DFT results

| compound | symmetry | case | theory | remark | energy of formation [eV per atom] |
|---|---|---|---|---|---|
| AcCsS2 | P6_3/mmc | - | SevenNet-l3i5 (machine-learned potential) | - | -1.88 |
| C5H3Cl2HgI2Bi | C2/c | - | MS1 | doubtful: it includes the strain energy of another functional's geometry | 0.05 |
| As2S7 | P-1 | - | SG4 | doubtful: it includes the strain energy of another functional's geometry | 0.12 |
| Cd2SnZn2Te5 | Cm | Cm order with 53% unlike pairs | DFT (r2SCAN) | - | -0.41 |
| AlLiRb2H6 | Fm-3m | - | DFT (LDA) | - | -0.40 |
| Pt6WCr | P-6m2 | - | MACE-MPA-0 (machine-learned potential) | - | -0.21 |
| Hf3InN | Pm-3m | - | DFT (LDA) | doubtful: it includes the strain energy of another functional's geometry | -0.94 |
| Re3S3Se2Te | P3m1 | - | DFT (LDA) | doubtful: it includes the strain energy of another functional's geometry | -0.22 |
| PtCoMnMg | F-43m | - | RPA@PBEsol | doubtful: it includes the strain energy of another functional's geometry | -0.30 |
| AlCoTi2 | I4/mmm | - | DFT (PBEsol) | - | -0.42 |
| HfSc6GeN | F-43m | - | DFT (PBEsol) | - | -0.58 |
| Ba3GeTe4 | P4/mmm | - | rSCAN | - | -1.43 |
| K5CuO2Te | P4/mmm | - | SevenNet-0 (machine-learned potential) | - | -1.14 |
| Fe6Si | R-3m | - | MACE-MPA-0 (machine-learned potential) | - | -0.15 |
| AuKS2 | Cmcm | - | hybrid DFT (HSE06) | - | -0.60 |
| Sn2Cu2AgAu2 | C2/m | - | PET-OMAD-S (machine-learned potential) | - | -0.02 |
| Ti2IrSi2 | P4/mbm | - | hybrid DFT (HSE06) | - | -1.04 |
| Ga2B4N5P | P3m1 | - | SCAN | doubtful: it includes the strain energy of another functional's geometry | -0.50 |
| Fe4NbV | F-43m | - | DFT (r2SCAN) | - | 0.02 |
| CuKCs4O2S | P4/mmm | - | DFT (PBEsol) | - | -1.05 |
| Ga3B2SbN3As3 | P31m | - | LAK | doubtful: it includes the strain energy of another functional's geometry | 0.05 |
| CoKCs2C6N6 | Fm-3m | - | WC | doubtful: it includes the strain energy of another functional's geometry | -0.14 |
| YZn2O6 | P-31m | - | DFT (PBEsol) | - | -1.06 |
| CoRuAgCu | Pmm2 | - | DFT (r2SCAN) | - | 0.40 |